Computed values

At the r2SCAN+U level, MgVP$_2$O$_7$ in No. 5 shows a shear modulus of 70.7 GPa, a Young's modulus of 180 GPa, a Poisson ratio of 0.27, a density of 3.44 g/cm³, a hydrostatic bulk modulus of 130 GPa and a universal anisotropy index of 0.81. According to r2SCAN meta-GGA, Cr$_2$MnGaN in No. 25 has a shear modulus of 61.9 GPa, a Young's modulus of 156 GPa, a Poisson ratio of 0.26, a density of 6.43 g/cm³, a hydrostatic bulk modulus of 110 GPa and a universal anisotropy index of 0.51. According to r2SCAN meta-GGA, HfZr$_5$Rh$_6$ in No. 12 has a shear modulus of 59.2 GPa, a Young's modulus of 160 GPa, a Poisson ratio of 0.35, a density of 9.65 g/cm³, a hydrostatic bulk modulus of 175 GPa and a universal anisotropy index of 0.62. At the r2SCAN+rVV10 level, ordered Ba$_{0.75}$Ca$_{0.25}$Se in No. 65 shows a shear modulus of 25.3 GPa, a Young's modulus of 63.4 GPa, a Poisson ratio of 0.25, a density of 4.75 g/cm³, a hydrostatic bulk modulus of 43.0 GPa and a universal anisotropy index of 0.91. At the r2SCAN meta-GGA level, ordered Hf$_{0.8}$Zr$_{0.2}$Ru in No. 123 shows a shear modulus of 105 GPa, a Young's modulus of 268 GPa, a Poisson ratio of 0.28, a density of 12.8 g/cm³, a hydrostatic bulk modulus of 206 GPa and a universal anisotropy index of 0.37. According to r2SCAN+rVV10, Pr$_5$Bi$_3$ in No. 193 has a shear modulus of 31.4 GPa, a Young's modulus of 80.2 GPa, a Poisson ratio of 0.28, a density of 8.52 g/cm³, a hydrostatic bulk modulus of 59.1 GPa and a universal anisotropy index of 0.08. At the r2SCAN+rVV10 level, titanium(IV) sulfide in No. 166 shows a shear modulus of 20.3 GPa, a Young's modulus of 52.1 GPa, a Poisson ratio of 0.28, a density of 3.11 g/cm³, a hydrostatic bulk modulus of 31.2 GPa and a universal anisotropy index of 15. Experiment gives TiS2 (C6, P-3m1) a density of 3.27 g/cm³. Experiment gives TiS2 (P-3m1) a bulk modulus of 45.9 GPa. At the r2SCAN meta-GGA level, CaIr$_3$Ga$_2$ in No. 191 shows a shear modulus of 83.7 GPa, a Young's modulus of 216 GPa, a Poisson ratio of 0.29, a density of 12.2 g/cm³, a hydrostatic bulk modulus of 172 GPa and a universal anisotropy index of 0.04. According to r2SCAN meta-GGA, TiSnBi in No. 70 has a shear modulus of 44.2 GPa, a Young's modulus of 113 GPa, a Poisson ratio of 0.27, a density of 8.98 g/cm³, a hydrostatic bulk modulus of 82.2 GPa and a universal anisotropy index of 0.16. According to r2SCAN meta-GGA, Pd$_7$Ga in No. 225 has a shear modulus of 45.4 GPa, a Young's modulus of 126 GPa, a Poisson ratio of 0.39, a density of 11.5 g/cm³, a hydrostatic bulk modulus of 183 GPa and a universal anisotropy index of 1.2. According to r2SCAN+rVV10, C8H20Br2CoO6 in P-1 has a shear modulus of 9.3 GPa, a Young's modulus of 23.1 GPa, a Poisson ratio of 0.25, a density of 2.08 g/cm³, a hydrostatic bulk modulus of 13.1 GPa and a universal anisotropy index of 1.8. At the r2SCAN meta-GGA level, Gd5Y3O12 in I212121 shows a shear modulus of 61.1 GPa, a Young's modulus of 161 GPa, a Poisson ratio of 0.31, a density of 6.69 g/cm³, a hydrostatic bulk modulus of 144 GPa and a universal anisotropy index of 0.11.